First-principles data

alpha′-Ag3In (Pm-3m); r²SCAN+SOC; electronic DOS in a window of about ±0.2 eV centered on the Fermi energy 0.289 states/eV per atom; ⟨v_F⟩ 12.61 10⁵ m/s
FeNiP (P-62m), +5.4% shear deformation between [11-20] and [0001]; r2SCAN; electronic DOS in a window of about ±0.2 eV centered on the Fermi energy 0.617 states/eV per atom; DOS spin polarization near E_F -32.67 %; maximum local spin moment 2.381 μB; energy relative to the unstrained structure 8.923 meV per atom; τ_shear 4.792 GPa
ordered Ta0.5Nb0.5V2 (F-43m), keeping the ZrNbV4 lattice; r2SCAN; electronic DOS in a window of about ±0.2 eV centered on the Fermi energy 1.715 states/eV per atom
δ-AuSn; WC; electronic DOS in a window of about ±0.2 eV centered on the Fermi energy 0.329 states/eV per atom; ⟨v_F⟩ 11.47 10⁵ m/s
Zr2Fe2Al (Immm), uniaxially strained by -3% along [100]; HSE12; electronic DOS in a window of about ±0.2 eV centered on the Fermi energy 0.389 states/eV per atom; energy relative to the unstrained structure 8.084 meV per atom; axial stress under uniaxial loading (tensile positive) -5.507 GPa
SrLaPd2As2 (P-3m1); HSE06; electronic DOS in a window of about ±0.2 eV centered on the Fermi energy 0.213 states/eV per atom
VGaRu2 (P4/mmm); r²SCAN-L; electronic DOS in a window of about ±0.2 eV centered on the Fermi energy 0.424 states/eV per atom; ⟨v_F⟩ 3.396 10⁵ m/s
LiRuBi2O6 (R3); PBEsol (remark: not the ground state); electronic DOS in a window of about ±0.2 eV centered on the Fermi energy 0.353 states/eV per atom; DOS spin polarization near E_F 13.69 %; Hill shear modulus 37.18 GPa; VRH-averaged elastic modulus E 95.57 GPa; elastic stiffness coefficient c11 158.9 GPa; elastic stiffness coefficient c12 85.07 GPa